DFT results

## Ag2SiSe3 [No. 9]
r²SCAN+rVV10 and r²SCAN results
peak center of the strongest Raman line: 214 cm^-1
percent of the area under the Raman spectrum due to the strongest band: 20
scattering efficiency of the strongest Raman line: 1600 ×10⁻⁹ per cm per sr
Raman efficiency summed over all modes: 7700 ×10⁻⁹ per cm per sr
average electronic dielectric constant: 7.69

## alpha-NaTiO(PO4)
r²SCAN results
peak center of the strongest Raman line: 569 cm^-1
percent of the area under the Raman spectrum due to the strongest band: 22
scattering efficiency of the strongest Raman line: 1500 ×10⁻⁹ per cm per sr
Raman efficiency summed over all modes: 6900 ×10⁻⁹ per cm per sr
average electronic dielectric constant: 3.73

## ordered BeSiAs0.5P1.5 [No. 5]
r²SCAN results
peak center of the strongest Raman line: 315 cm^-1
percent of the area under the Raman spectrum due to the strongest band: 19
scattering efficiency of the strongest Raman line: 960 ×10⁻⁹ per cm per sr
Raman efficiency summed over all modes: 5100 ×10⁻⁹ per cm per sr
average electronic dielectric constant: 8.94

## ordered Mg0.2Zn0.8S [No. 156]
r²SCAN results
peak center of the strongest Raman line: 76 cm^-1
percent of the area under the Raman spectrum due to the strongest band: 29
scattering efficiency of the strongest Raman line: 20 ×10⁻⁹ per cm per sr
Raman efficiency summed over all modes: 71 ×10⁻⁹ per cm per sr
average electronic dielectric constant: 5.03

## Sr2C3 [Fdd2]
r²SCAN results
peak center of the strongest Raman line: 143 cm^-1
percent of the area under the Raman spectrum due to the strongest band: 23
scattering efficiency of the strongest Raman line: 1200 ×10⁻⁹ per cm per sr
Raman efficiency summed over all modes: 5200 ×10⁻⁹ per cm per sr
average electronic dielectric constant: 6.12

## HgCdAsBr [No. 51]
r²SCAN+rVV10 and r²SCAN results
peak center of the strongest Raman line: 176 cm^-1
percent of the area under the Raman spectrum due to the strongest band: 33
scattering efficiency of the strongest Raman line: 1400 ×10⁻⁹ per cm per sr
Raman efficiency summed over all modes: 4200 ×10⁻⁹ per cm per sr
average electronic dielectric constant: 6.27

## Tl3NbSe4 [I-43m]
r²SCAN+rVV10 and r²SCAN results
peak center of the strongest Raman line: 92 cm^-1
percent of the area under the Raman spectrum due to the strongest band: 81
scattering efficiency of the strongest Raman line: 14000 ×10⁻⁹ per cm per sr
Raman efficiency summed over all modes: 18000 ×10⁻⁹ per cm per sr
average electronic dielectric constant: 7.67

## ordered Mg0.5Hg0.5Se [No. 31]
r²SCAN+rVV10 and r²SCAN results
peak center of the strongest Raman line: 50 cm^-1
percent of the area under the Raman spectrum due to the strongest band: 39
scattering efficiency of the strongest Raman line: 1400 ×10⁻⁹ per cm per sr
Raman efficiency summed over all modes: 3500 ×10⁻⁹ per cm per sr
average electronic dielectric constant: 6.69

## WMoSe4 [P-6m2]
r²SCAN+rVV10 and r²SCAN results
peak center of the strongest Raman line: 253 cm^-1
percent of the area under the Raman spectrum due to the strongest band: 56
scattering efficiency of the strongest Raman line: 2500 ×10⁻⁹ per cm per sr
Raman efficiency summed over all modes: 4400 ×10⁻⁹ per cm per sr
average electronic dielectric constant: 12.35

## rutile titanium dioxide [No. 136]
r²SCAN results
peak center of the strongest Raman line: 600 cm^-1
percent of the area under the Raman spectrum due to the strongest band: 61
scattering efficiency of the strongest Raman line: 1900 ×10⁻⁹ per cm per sr
Raman efficiency summed over all modes: 3100 ×10⁻⁹ per cm per sr
average electronic dielectric constant: 7.00
measured: electronic permittivity 7.37 (rutile, weighted mean over directions)

## LiI (lithium iodide) [No. 186]
r²SCAN+rVV10 and r²SCAN results
peak center of the strongest Raman line: 267 cm^-1
percent of the area under the Raman spectrum due to the strongest band: 45
scattering efficiency of the strongest Raman line: 7.6 ×10⁻⁹ per cm per sr
Raman efficiency summed over all modes: 17 ×10⁻⁹ per cm per sr
average electronic dielectric constant: 3.07
measured: LiI (phase not stated): electronic permittivity 3.8 (from n squared)

## InGeAsS [P3m1]
r²SCAN+rVV10 and r²SCAN results
peak center of the strongest Raman line: 141 cm^-1
percent of the area under the Raman spectrum due to the strongest band: 46
scattering efficiency of the strongest Raman line: 12000 ×10⁻⁹ per cm per sr
Raman efficiency summed over all modes: 25000 ×10⁻⁹ per cm per sr
average electronic dielectric constant: 9.13

## SiTeS [No. 14]
r²SCAN+rVV10 and r²SCAN results
peak center of the strongest Raman line: 101 cm^-1
percent of the area under the Raman spectrum due to the strongest band: 21
scattering efficiency of the strongest Raman line: 1500 ×10⁻⁹ per cm per sr
Raman efficiency summed over all modes: 7100 ×10⁻⁹ per cm per sr
average electronic dielectric constant: 5.71

## ordered CdSe0.5S0.5 [No. 156]
r²SCAN+rVV10 and r²SCAN results
peak center of the strongest Raman line: 130 cm^-1
percent of the area under the Raman spectrum due to the strongest band: 41
scattering efficiency of the strongest Raman line: 81 ×10⁻⁹ per cm per sr
Raman efficiency summed over all modes: 200 ×10⁻⁹ per cm per sr
average electronic dielectric constant: 5.89

## TlBSe3 [No. 9]
r²SCAN results
peak center of the strongest Raman line: 263 cm^-1
percent of the area under the Raman spectrum due to the strongest band: 61
scattering efficiency of the strongest Raman line: 6300 ×10⁻⁹ per cm per sr
Raman efficiency summed over all modes: 10000 ×10⁻⁹ per cm per sr
average electronic dielectric constant: 7.19

## hcp rhenium
r²SCAN results
peak center of the strongest Raman line: 115 cm^-1

## Sr2BiVO6 [Cmc21]
r²SCAN results
peak center of the strongest Raman line: 845 cm^-1
percent of the area under the Raman spectrum due to the strongest band: 21
scattering efficiency of the strongest Raman line: 160 ×10⁻⁹ per cm per sr
Raman efficiency summed over all modes: 760 ×10⁻⁹ per cm per sr
average electronic dielectric constant: 3.64

## BaAg2MgV2O8 [No. 147]
r²SCAN results
peak center of the strongest Raman line: 854 cm^-1
percent of the area under the Raman spectrum due to the strongest band: 40
scattering efficiency of the strongest Raman line: 660 ×10⁻⁹ per cm per sr
Raman efficiency summed over all modes: 1700 ×10⁻⁹ per cm per sr
average electronic dielectric constant: 4.21

## Cu2ZnZrS4 [No. 121]
r²SCAN results
peak center of the strongest Raman line: 362 cm^-1
percent of the area under the Raman spectrum due to the strongest band: 42
scattering efficiency of the strongest Raman line: 3300 ×10⁻⁹ per cm per sr
Raman efficiency summed over all modes: 7700 ×10⁻⁹ per cm per sr
average electronic dielectric constant: 8.14

## AgBi(SeO4)2 [I-4]
r²SCAN results
peak center of the strongest Raman line: 804 cm^-1
percent of the area under the Raman spectrum due to the strongest band: 41
scattering efficiency of the strongest Raman line: 1600 ×10⁻⁹ per cm per sr
Raman efficiency summed over all modes: 3900 ×10⁻⁹ per cm per sr
average electronic dielectric constant: 4.60

## Na2ZnSi2O6 [No. 43]
r²SCAN results
peak center of the strongest Raman line: 404 cm^-1
percent of the area under the Raman spectrum due to the strongest band: 18
scattering efficiency of the strongest Raman line: 15 ×10⁻⁹ per cm per sr
Raman efficiency summed over all modes: 83 ×10⁻⁹ per cm per sr
average electronic dielectric constant: 2.50

## CaY4S7 [Cm]
r²SCAN results
peak center of the strongest Raman line: 260 cm^-1
percent of the area under the Raman spectrum due to the strongest band: 16
scattering efficiency of the strongest Raman line: 100 ×10⁻⁹ per cm per sr
Raman efficiency summed over all modes: 650 ×10⁻⁹ per cm per sr
average electronic dielectric constant: 6.02

## LaPd5 [No. 191]
r²SCAN results
peak center of the strongest Raman line: 102 cm^-1

## ordered Mg0.5Cd0.5Se [No. 156]
r²SCAN+rVV10 and r²SCAN results
peak center of the strongest Raman line: 179 cm^-1
percent of the area under the Raman spectrum due to the strongest band: 41
scattering efficiency of the strongest Raman line: 44 ×10⁻⁹ per cm per sr
Raman efficiency summed over all modes: 110 ×10⁻⁹ per cm per sr
average electronic dielectric constant: 5.16